CoAg3TiAl3 (P2) by PBEsol (remark: doubtful: the cell and its end members may not have kept one structure) → energy of mixing from CoAg3Al4 and CoAg3Ti4 in the C222 structure -25.81 meV/atom